When cubic PbNbO3 [Pm-3m] is calculated with r2SCAN meta-GGA, the density of states within about 0.2 eV of the Fermi level is 0.381 states/eV per atom.
We ran WC on SrPbRu2O6 [I-42m] (+1% biaxial strain in the (110) plane) and found that its density of states within about 0.2 eV of the Fermi level is 0.561 states/eV per atom, its spin polarisation near the Fermi level is -25.19 % and its largest spin moment on one atom is 1.008 μB.
When Cu2OSe [P-6m2] is calculated with DFT (PBE), the density of states within about 0.2 eV of the Fermi level is 0.686 states/eV per atom and the mean Fermi velocity is 2.654 10⁵ m/s.
When cubic Tl2OsBr6 [Fm-3m] (using the K2OsBr6 cell parameters) is calculated with DFT-LDA, the density of states within about 0.2 eV of the Fermi level is 0.617 states/eV per atom, the spin polarisation near the Fermi level is -46.04 % and the largest spin moment on one atom is 1.248 μB.
We ran PBE+SOC on CuAl2 [I4/mmm] and found that its density of states within about 0.2 eV of the Fermi level is 0.383 states/eV per atom.
When hexagonal MgBi [P-6m2] (under biaxial strain of +2% in the (0001) plane, other dimensions fixed) is calculated with DFT (PBE), the density of states within about 0.2 eV of the Fermi level is 0.536 states/eV per atom and the mean Fermi velocity is 9.779 10⁵ m/s.
When orthorhombic MnFePtPd [Pmmm] is calculated with DFT (PBEsol) (remark: not the ground state), the density of states within about 0.2 eV of the Fermi level is 1.060 states/eV per atom, the spin polarisation near the Fermi level is -55.38 % and the largest spin moment on one atom is 3.537 μB.
In experiments on MnAl (τ, P4/mmm), the ordered moment is 1.94 μB (for Mn). When τ-MnAl is calculated with DFT-LDA, the density of states within about 0.2 eV of the Fermi level is 0.585 states/eV per atom, the mean Fermi velocity is 4.471 10⁵ m/s, the spin polarisation near the Fermi level is -39.95 % and the largest spin moment on one atom is 2.064 μB.
We ran DFT (PBEsol) on PdNi3GeSi3 [Pm] (-0.75% biaxial strain in the (100) plane) and found that its density of states within about 0.2 eV of the Fermi level is 0.269 states/eV per atom, its energy relative to the unstrained cell is 1.277 meV/atom and its mean in-plane stress, positive in tension is -2.063 GPa.
When tetragonal Ir2RhNiAl4 [P4mm] (+1.5% isotropic strain within the (001) plane) is calculated with DFT (PBE), the density of states within about 0.2 eV of the Fermi level is 0.352 states/eV per atom, the energy relative to the unstrained cell is 2.686 meV/atom and the mean in-plane stress, positive in tension is 2.836 GPa.
We ran DFT-LDA on tetragonal AgAs2 [I4/mmm] and found that its density of states within about 0.2 eV of the Fermi level is 0.321 states/eV per atom and its mean Fermi velocity is 10.12 10⁵ m/s.
We ran r2SCAN+rVV10 on tetragonal CoAgCu2 [P4/mmm] (at p = 7.5 GPa) and found that its density of states within about 0.2 eV of the Fermi level is 0.427 states/eV per atom, its mean Fermi velocity is 4.762 10⁵ m/s, its spin polarisation near the Fermi level is -47.40 % and its largest spin moment on one atom is 1.866 μB.
We ran DFT (PBE) on an isolated sheet of HfTiSe6 (using the HfTiS6 cell parameters) and found that its density of states within about 0.2 eV of the Fermi level is 0.284 states/eV per atom.
In experiments on Cu (Fm-3m), the shear modulus is 44 GPa (fcc), the Young's modulus is 120 GPa (fcc), the C11 is 170 GPa (fcc, single crystal, listed beside 0 K calculations) and the C12 is 121.4 GPa (cubic, single crystal, 298 K). We ran PW91 on cubic Cu [Fm-3m] and found that its density of states within about 0.2 eV of the Fermi level is 0.302 states/eV per atom, its mean Fermi velocity is 10.98 10⁵ m/s, its shear modulus (Hill average) is 48.74 GPa, its Young's modulus (Hill average) is 130.9 GPa, its elastic constant C11 is 172.8 GPa and its elastic constant C12 is 121.5 GPa.
We ran PBEsol+SOC on IrCuAl [P3m1] (at 9 GPa) and found that its density of states within about 0.2 eV of the Fermi level is 0.485 states/eV per atom and its mean Fermi velocity is 4.960 10⁵ m/s.
We ran RPBE on Co2GaAl [P4/mmm] (+2% biaxial strain in the (110) plane) and found that its density of states within about 0.2 eV of the Fermi level is 0.577 states/eV per atom, its mean Fermi velocity is 2.446 10⁵ m/s, its energy relative to the unstrained cell is 9.437 meV/atom and its mean in-plane stress, positive in tension is 5.941 GPa.
When tetragonal InBi [P4/nmm] ([001] axis strained uniaxially by +1.2%) is calculated with DFT (PBEsol), the density of states within about 0.2 eV of the Fermi level is 0.265 states/eV per atom, the mean Fermi velocity is 6.737 10⁵ m/s, the energy relative to the unstrained cell is 0.087 meV/atom and the uniaxial stress, positive in tension is 0.233 GPa.
As measured, HfB2 (P6/mmm) has a shear modulus of 223 GPa (ceramic) and a Young's modulus of 500 GPa (298 K). We ran DFT (PBEsol) on AlB2-type HfB2 [P6/mmm] and found that its density of states within about 0.2 eV of the Fermi level is 0.098 states/eV per atom, its shear modulus (Hill average) is 257.5 GPa, its Young's modulus (Hill average) is 584.0 GPa, its elastic constant C11 is 626.8 GPa, its elastic constant C12 is 67.28 GPa and its elastic constant C13 is 133.6 GPa.
We ran DFT (PBE) on tetragonal TeMoO6 [P4/mmm] (at p = 3 GPa) (remark: doubtful: the average over energy may be far from the value at the Fermi level itself, and can even change the other way) and found that its density of states within about 0.2 eV of the Fermi level is 0.098 states/eV per atom.
We ran r2SCAN meta-GGA on orthorhombic Sn3Pb3Si2 [Pmm2] and found that its density of states within about 0.2 eV of the Fermi level is 0.161 states/eV per atom.
When hexagonal NiCu2Sn [P-6m2] is calculated with DFT (PBEsol), the density of states within about 0.2 eV of the Fermi level is 0.601 states/eV per atom and the mean Fermi velocity is 5.650 10⁵ m/s.
Experimentally, Pt (Fm-3m) has a shear modulus of 61 GPa (fcc), a Young's modulus of 171 GPa (face-centered cubic), a C11 of 347 GPa (fcc) and a C12 of 250.7 GPa (single crystal, 300 K). We ran r2SCAN meta-GGA on cubic Pt [Fm-3m] and found that its density of states within about 0.2 eV of the Fermi level is 1.736 states/eV per atom, its mean Fermi velocity is 4.315 10⁵ m/s, its shear modulus (Hill average) is 54.96 GPa, its Young's modulus (Hill average) is 154.5 GPa, its elastic constant C11 is 332.0 GPa and its elastic constant C12 is 242.7 GPa.
We ran DFT (PBE) on rhombohedral Ti2Mo2C3 [R3m] and found that its density of states within about 0.2 eV of the Fermi level is 0.538 states/eV per atom.
When B2 ScAg is calculated with PBEsol+SOC, the density of states within about 0.2 eV of the Fermi level is 0.837 states/eV per atom and the mean Fermi velocity is 4.395 10⁵ m/s.